Computed values

- In5Sr3 [No. 63]: r²SCAN formation enthalpy -0.60 eV atom⁻¹
- Ga8Ir4Ru4La [No. 139]: PBEsol, quasi-harmonic to first order mean linear thermal expansivity at 300 K calculated with the PBEsol functional 9.7 ppm/K, PBEsol mean coefficient of linear thermal expansion (CLTE) between 300 and 1000 K 10.1 ppm/K, thermodynamic Gruneisen parameter γth from PBEsol at T = 300 K 2.13, PBEsol temperature derivative of pressure at constant volume at 300 K 5.64 MPa/K
- beta-ScO2H: G₀W₀@r²SCAN calculated direct bandgap Eg,dir (G0W0 with SOC) 7.46 eV, calculated Eg,dir − Eg (G0W0+SOC) 0.17 eV
- ThSbTe [No. 129]: r²SCAN electrical resistivity of a square nanowire 8 nm wide at 300 K (r2SCAN) 42.1 μΩ·cm
- AlGa2Re [No. 136]: r²SCAN mean atomic volume 18.4 A^3/atom
- TaSn2GaO6 [No. 146]: HSE06 calculated Eg^dir 3.60 eV, calculated Eg^SOC 3.39 eV, ρ 5.45 g/cm3, energy above the convex hull of competing phases 41 meV per atom
- SnLa2Br2 [No. 166]: rev-vdW-DF2 mean atomic volume 35.4 A^3/atom
- BiPd3KS2 [No. 166]: r²SCAN formation enthalpy -0.50 eV atom⁻¹
- LaB2C2 [No. 140]: PBEsol, quasi-harmonic to first order mean linear thermal expansivity at 300 K calculated with the PBEsol functional 5.0 ppm/K, PBEsol mean coefficient of linear thermal expansion (CLTE) between 300 and 1000 K 6.4 ppm/K, thermodynamic Gruneisen parameter γth from PBEsol at T = 300 K 1.09
- BaAuSi [P63/mmc]: r²SCAN+rVV10 transport spin polarization (negative if minority spins dominate) 0.0 %, root mean square Fermi velocity 5.72 10⁵ m/s, lowest plasma frequency ωp along any direction 1.64 eV, product of bulk resistivity and electron mean free path 15.4 10⁻¹⁶ Ω m², ρ × λ (best axis) 11.1 10⁻¹⁶ Ω m², worst-axis ρλ product 65.1 10⁻¹⁶ Ω m²
- AlY2 [No. 62], wavelength: 633, thickness: 10: GGA-PBEsol lowest plasma energy Ep over electric-field directions 2.09 eV, reflectance R at λ = 633 nm 54 %, plasmonic quality factor −ε1/ε2 at 633 nm 0.06, lightness index L* 78, CIELAB a* 2, b* 2
- SrCsAs [No. 189]: HSE06 calculated bandgap energy 0.75 eV
- K2NH5 [No. 8]: optB86b-vdW formation enthalpy -0.28 eV atom⁻¹
- TlSbO2 [No. 15]: r²SCAN+rVV10 mean atomic volume 19.9 A^3/atom
- SiH2 [No. 62]: HSE06 calculated bandgap energy 3.95 eV
- WRb2S4 [No. 62]: r²SCAN+rVV10 formation enthalpy -1.17 eV atom⁻¹
- Ba3Tl2I8 [No. 5]: DD-r²SCANH with spin-orbit coupling minimum direct energy gap less the fundamental gap with the dielectric-dependent hybrid DD-r²SCANH 0.14 eV
- cubic pyrochlore Nb2Cd2O7: r²SCAN with independent particles and HSE06's gap, at 589 nm double refraction at 589 nm (if that is longer than the direct-gap wavelength) 0.000, refractive index n at 589 nm (below the direct band gap) 2.37
- Rh2SrSi2 [No. 139]: r²SCAN electrical resistivity due to phonon scattering at 300 K in the direction of highest conductivity, calculated with r²SCAN 12.93 μΩ·cm, ρ_max/ρ_min over crystal directions in r2SCAN 1.46, r2SCAN electron-phonon resistivity at 77 K in the Ziman approximation 2.37 μΩ·cm, temperature coefficient of resistivity (TCR) due to electron-phonon scattering at 300 K, calculated with r2SCAN 0.38 % per K, Drude relaxation time at 300 K (r2SCAN) 16.4 fs, Drude plasma frequency calculated with r2SCAN 4.27 eV
- SnMgF6 [No. 148]: r²SCAN+rVV10 ρ 4.21 g/cm3, energy above the convex hull of competing phases -87 meV per atom, E_coh 4.53 eV atom⁻¹
- MnLiIO6 [No. 146]: r²SCAN+U formation enthalpy -1.10 eV atom⁻¹
- NaBiSn2Te4 [R-3m]: r²SCAN+rVV10 net spin moment 0.00 μ_B/atom
- SrSeS [No. 46]: a calculation of effective masses (r²SCAN on HSE06+D3's structure, without spin-orbit coupling) average hole effective mass (r2SCAN) 0.51 m₀, electron DOS mass 2.06 m₀, smallest principal value of the conduction-band effective mass tensor 0.38 m₀, electron effective mass in the heaviest direction 1.88 m₀, energy of the next band above the CBM at the same k-point, relative to the CBM 0.94 eV, density of states effective mass of holes mdh 0.63 m₀
- RhH [Fm-3m]: r²SCAN calculated bandgap energy 0.00 eV
- SnRhK3 [No. 129]: GGA-PBEsol mean atomic volume 44.1 A^3/atom
- Tc2WHf [No. 225]: r²SCAN formation enthalpy -0.38 eV atom⁻¹
- Zn2NH2F3 [No. 8]: GGA-PBEsol net spin moment 0.00 μ_B/atom
- Os2HfGa [Fm-3m]: r²SCAN ρ 16.86 g/cm3, energy above the convex hull of competing phases 145 meV per atom, E_coh 6.70 eV atom⁻¹, N(EF) 0.71 per eV per atom
- IrO2 [No. 164]: r²SCAN, from the optical spectrum ħω_p (Drude) 3.94 eV
- Ti3Ba4GeO12 [No. 160]: r²SCAN, for one domain at 0 K abs(d33) 17.5 pC/N
- IrHfGe [No. 157], without spin polarization: r²SCAN ρ 14.93 g/cm3, E_coh 6.68 eV atom⁻¹, N(EF) 0.448 per eV per atom
- ZnCd6Tm2 [No. 12]: r²SCAN mean atomic volume 21.4 A^3/atom